Simulation summary

Rh substituting for Pt next to a Se vacancy in free-standing monolayer 1T-PtSe2; dielectric-dependent range-separated hybrid r2SCAN; most stable charge with Fermi level in mid gap: 0.00 e; highest stable charge: 1 e; lowest stable charge: -1 e
F on S's site beside a vacancy of S across the layer in free-standing monolayer 2H-WS2; r2SCAN+rVV10; most stable charge with Fermi level in mid gap: 0.00 e
interstitial ruthenium within the layer of free-standing single-layer 2H-MoS2; rev-vdW-DF2; most stable charge with Fermi level in mid gap: 0.00 e
F on Se's site in free-standing monolayer WSe2 (2H) under 4% biaxial tension; dielectric-dependent range-separated hybrid r2SCAN; most stable charge with Fermi level in mid gap: 0.00 e; highest stable charge: 1 e; lowest stable charge: 0.00 e